1. GaGeO3 (P-31m), -1.2% uniaxial strain along [11-20]: r2SCAN meta-GGA frequency of the lowest Γ-point optical mode (negative values denote imaginary frequencies) 144.6 1/cm, mean high-frequency relative permittivity 3.699, directionally averaged long-wavelength refractive index 1.923